K2ErSbTe4 (P2/m)
functional: r²SCAN+rVV10
remark: 4f levels left out
E above hull: 2 meV/atom
mass density: 5.24 g/cm^3
ΔE_f with SOC: -1.109 eV atom⁻¹